First-principles data

r2SCAN meta-GGA gives ZrY₂CaN₄ (P2/m) a permittivity at 633 nm (ε1) of 7.6 and a permittivity at 633 nm (ε2) of 5.8.
r2SCAN meta-GGA gives LaCuSnS3 (P21/m) a nearest neighbours (Cu–S) of 2.36 Å, a nearest neighbours (Sn–S) of 2.58 Å and a nearest neighbours (La–S) of 2.92 Å.
r²SCAN+rVV10 shifted to the HSE06 gap gives Bi3SeBr7 (P3m1) a refractive index at 589 nm (across c) of 2.67 and a refractive index at 589 nm (along c) of 2.55.
r²SCAN+SOC gives C4H7Al3FN2O12P3 (P-1) a valence spin splitting of 0.00 meV, a valence spin splitting coefficient α of 0.00 eV Å, a conduction spin splitting of 0.00 meV and a conduction spin splitting coefficient α of 0.00 eV Å.
r²SCAN+rVV10 predicts that RbCs₅I₆ (C2/m) has a volume of 55.2 Å³/atom.
r2SCAN meta-GGA predicts that GaCu₇Ca₂ (P4̄m2) has a volume of 16.4 Å³/atom.
r2SCAN meta-GGA gives W₅V₈ (R3̄m) an electrons per atom (filled shells, V 3d) of 4.0, a band centre from the Fermi level (filled shells, V 3d) of -1.81 eV, an electrons per atom (filled shells, W 5d) of 5.0 and a band centre from the Fermi level (filled shells, W 5d) of -2.47 eV.
r2SCAN meta-GGA predicts that TcFrF₈ (P4/nmm) has a field gradient Vzz (Fr) of 18.5 ×10²¹ V/m², a field gradient's asymmetry (Fr) of 0.00, a field gradient Vzz (Tc) of 10.6 ×10²¹ V/m², a field gradient's asymmetry (Tc) of 0.00, a quadrupole coupling size (Tc) of 33.1 MHz and a highest NQR line (Tc) of 5.51 MHz.